{"formula": "pristine (111) facet of Cu", "case": "ordered monolayer of the alkyne C14H26 (R-C≡CH → RCC* + ½ H2, R = dodecyl), packing density 3.64 molecules/nm², 1 per supercell", "xc": "optB88-vdW on rev-vdW-DF2 geometries", "remark": "this kind of calculation missed its lab check; such changes were mostly too negative; noisy by about 0.05 eV", "work function shift ΔΦ on coating [eV]": -1.70}
{"formula": "pristine (110) facet of Mo", "case": "ordered monolayer of the phosphonic acid C6H7O3P (R-PO(OH)2 → RPO3* + H2, R = phenyl), packing density 3.58 molecules/nm², 1 per supercell", "xc": "optB88-vdW on rev-vdW-DF2 geometries", "remark": "this kind of calculation missed its lab check; such changes were mostly too negative; noisy by about 0.05 eV", "work function shift ΔΦ on coating [eV]": -1.98}
{"formula": "bare Au(111)", "case": "ordered monolayer of the thiol C2H6S (R-SH → RS* + ½ H2, R = ethyl), 3.92 molecules per nm², 2 per cell", "xc": "optB88-vdW on rev-vdW-DF2 geometries", "remark": "this kind of calculation missed its lab check; without the metal adatoms that real thiolates bind; such changes were mostly too negative; noisy by about 0.05 eV; without the herringbone reconstruction", "work function shift ΔΦ on coating [eV]": -1.34}
{"formula": "clean TiO2 anatase (101)", "case": "ordered monolayer of the alcohol C12H26O (R-OH → RO* + H*, R = dodecyl, H* on a surface anion), packing density 3.45 molecules/nm², 2 per supercell", "xc": "optB88-vdW on rev-vdW-DF2 geometries", "remark": "this kind of calculation missed its lab check; such changes were mostly too negative; protons moved, so the layer isn't quite the equation's product", "work function change upon coating (vacuum level shift, no band bending) [eV]": -1.79}